When MgCd (space group Fd-3m) (on the lattice of LiCd) is calculated with PET-OMat-S (machine-learned potential), the lowest optical phonon at the zone centre (negative if imaginary) is 116.1 cm⁻¹.
When rhombohedral germanium telluride (biaxially strained by -1% in the (11-20) plane) is calculated with DFT (PBEsol), the lowest optical phonon at the zone centre (negative if imaginary) is 68.77 cm⁻¹.
When wurtzite SiGe (space group P6$_3$mc) ([1-100] axis strained by -2.25%, remaining dimensions unchanged) is calculated with GFN1-xTB (tight binding), the lowest optical phonon at the zone centre (negative if imaginary) is 59.60 cm⁻¹.
When spinel CdAl2O4 (space group Fd-3m) (-1.6% uniaxial strain along [001]) is calculated with DFT (PBEsol), the lowest optical phonon at the zone centre (negative if imaginary) is 133.7 cm⁻¹, the mean electronic relative permittivity is 3.745, the long-wavelength refractive index (mean over directions) is 1.935 and the birefringence (extraordinary less ordinary index) is -0.009.
We ran DFT (PBEsol) on rhombohedral Mg$_2$SnGeO$_6$ (space group R3) (at 4 GPa) and found that its lowest optical phonon at the zone centre (negative if imaginary) is 173.0 cm⁻¹.
When tetragonal BaAl$_2$TiO$_6$ (space group P4/mmm) is calculated with MACE-MPA-0+D3(BJ) (machine-learned potential), the lowest optical phonon at the zone centre (negative if imaginary) is -313.5 cm⁻¹.
We ran PET-OMat-S+D3(BJ) (machine-learned potential) on monoclinic HfPtS$_4$ (space group P2/m) and found that its lowest optical phonon at the zone centre (negative if imaginary) is -39.40 cm⁻¹.
We ran DFT (PBE) on AlB2-type magnesium diboride (space group P6/mmm) (uniaxial strain ε = +1.5% along [1-100]) and found that its lowest optical phonon at the zone centre (negative if imaginary) is 325.7 cm⁻¹.
We ran DFT (PBEsol) on B2 nickel monoaluminide (space group Pm-3m) (uniaxial strain ε = -2% along [111]) and found that its lowest optical phonon at the zone centre (negative if imaginary) is 298.7 cm⁻¹.
When L12 Au$_3$Cu (uniaxial strain ε = +1% along [001]) is calculated with PET-OMAD-S (machine-learned potential), the lowest optical phonon at the zone centre (negative if imaginary) is 83.15 cm⁻¹.
We ran DFT (PBEsol) on trigonal Zn$_2$SeS (space group P3m1) (uniaxial strain ε = +2% along [11-20]) and found that its lowest optical phonon at the zone centre (negative if imaginary) is 44.57 cm⁻¹, its mean electronic relative permittivity is 6.647 and its long-wavelength refractive index (mean over directions) is 2.578.
When rhombohedral PbCdSeTe (space group R3m) (uniaxial strain ε = +1.6% along [0001]) is calculated with DFT (PBEsol), the lowest optical phonon at the zone centre (negative if imaginary) is 56.60 cm⁻¹.